α-aluminum(III) oxide (R-3c, #167), oxygen monovacancy (V_O), total magnetic moment 1 μB for q = +1 and 0 μB for q = 0 | HISS + one-dimensional multiphonon theory with HSE06 coupling (remark: other routes probably dominate; such values missed their lab check badly, and real capture can be far faster) | electron trapping cross-section at 300 K, direct multiphonon mechanism, trap charge +1 before capture: 5e-23 cm²
β-trisilicon tetranitride, iridium incorporated on the silicon sublattice (Ir_Si), total magnetic moment 0 μB for q = +1 and 1 μB for q = 0 | r²SCAN + one-dimensional multiphonon theory with HSE06 coupling (remark: depends on where the coupling is taken; such values missed their lab check badly, and real capture can be far faster) | σp (direct multiphonon, 300 K, q = 0): 1.8e-16 cm²
monoclinic hafnium(IV) oxide (P21/c, #14), tellurium incorporated on the oxygen sublattice (Te_O), O site, CN = 3 (Hf), d_avg = 2.08 Å, M = 1 μB (q = +3), 0 μB (q = +2), metastable at q = +3 | r²SCAN + one-dimensional multiphonon theory with HSE06 coupling (remark: it has rearranged away from the named sites; one charge is never the lowest (negative U); the host also self-traps holes; the repulsion is overstated; depends on where the coupling is taken; such values missed their lab check badly, and real capture can be far faster) | σp (direct multiphonon, 300 K, q = +2): 4.9e-21 cm²
4H-carborundum, rhodium incorporated on the silicon sublattice (Rh_Si), Si(h) site, total magnetization 0 μ_B (q = +1) and 1 μ_B (q = 0) | HSE06 + one-dimensional multiphonon theory (remark: other routes probably dominate; such values missed their lab check badly, and real capture can be far faster) | σp (direct multiphonon, 300 K, q = 0): 4.2e-24 cm² | σp (direct multiphonon, 150 K, q = 0): 3.3e-24 cm² | σp (direct multiphonon, 450 K, q = 0): 8.9e-24 cm² | direct multiphonon hole capture coefficient at 300 K for the defect in charge state 0: 3.8e-17 cm³/s | Ea of the hole-capture cross-section σp(T) around 300 K (initial charge state q = 0): 0.03 eV